DFT (PBEsol) run on TaNb2HfC4 (P3m1) finished: calculated E_gap = 0.0 eV
MGGAC run on Na2TiTeO6 (R3), -2.4% biaxial strain in the (0001) plane finished: calculated E_gap = 3.9 eV
DFT-LDA run on Ca3Ir2Au (P4/mmm) finished: calculated E_gap = 0.0 eV
DFT-LDA run on In₈PdNi₃ (Pm-3m, no. 221) finished: calculated E_gap = 0.0 eV
r2SCAN0+SOC run on Ga₅PAsSb₃ (R3m, no. 160), under biaxial strain of -1.6% in the (10-10) plane finished: calculated E_gap = 0.7 eV
r2SCAN+D3(BJ)-ATM run on ScRbC₂S₆ (R-3, no. 148) finished: calculated E_gap = 1.2 eV
N12-SX run on TlAlPAs (R3m) finished: calculated E_gap = 1.0 eV
GW (G₀W₀@r2SCAN) run on Mo₃WTe₈ (Imm2, no. 44), under biaxial strain of +1.5% in the (010) plane finished: calculated E_gap = 1.0 eV
DFT (PBEsol) run on ZrHfCN (Pmn2₁, no. 31), constrained to the HfMoCN lattice finished: calculated E_gap = 0.0 eV
LAK run on Sn₅Si₂C (P3m1, no. 156) finished: calculated E_gap = 0.0 eV
HSE06+D3(BJ) run on anorpiment (As₂S₃) finished: calculated E_gap = 2.6 eV; vs experiment: As2S3 (amorphous): optical gap = 2.32 eV (298 K, Tauc gap)
HSE06 hybrid DFT run on In₄LaCa (Imm2, no. 44), uniaxial [100] strain of -2% finished: calculated E_gap = 0.0 eV
AM05 run on HfAs (P4/nmm) finished: calculated E_gap = 0.0 eV
MN12-SX run on PbAg₂SrCl₆ (R-3, no. 148), +1.5% strain along [1-100], no Poisson relaxation (remark: doubtful: the k-points may have missed a band edge, or a crossing of bands) finished: calculated E_gap = 4.6 eV
DFT-LDA run on AlB₂N₃ (I-4m2, no. 119) finished: calculated E_gap = 3.2 eV
r2SCAN meta-GGA run on ZnBa₂SeO₆ (Fm-3m, no. 225), under biaxial strain of +2.4% in the (001) plane finished: calculated E_gap = 0.3 eV
HSE12s run on Rh₅Mg (R32, no. 155), under biaxial strain of +2.4% in the (0001) plane finished: calculated E_gap = 0.0 eV
WC run on Heusler NbCo2Al (Fm-3m), +4.5% shear strain between [001] and [110] finished: calculated E_gap = 0.0 eV
DD-r2SCANH run on BTe (R-3m, no. 166) finished: calculated E_gap = 2.1 eV
DFT-LDA run on NiRh₂LaB (P4/mmm, no. 123), constrained to the ScRh₂NiB lattice finished: calculated E_gap = 0.0 eV
vdW-DF2 run on TiPtO4 (I41md), on the lattice of SnPtO4 finished: calculated E_gap = 0.5 eV
HSE06 hybrid DFT run on Ga₄PAs₂Sb (I-4, no. 82), uniaxial [110] strain of -1% finished: calculated E_gap = 1.1 eV
DFT (PBEsol) run on Zn₂LiNaK₂Se₄ (C222, no. 21) finished: calculated E_gap = 1.5 eV
r2SCANh run on Pb₂TlRbCl₆ (R3, no. 146) finished: calculated E_gap = 3.9 eV